Computed values

We ran r²SCAN on Zr$_{5}$WC$_{3}$ (space group P3m1, No. 156) and found that its D$_{calc}$ is 7.619 g/cm³, its average nearest-neighbor distance is 2.262 angstrom, its cell length a is 3.267 angstrom, its c is 15.94 angstrom and its average distance from the Zr site to its 3 nearest neighbors is 2.293 angstrom.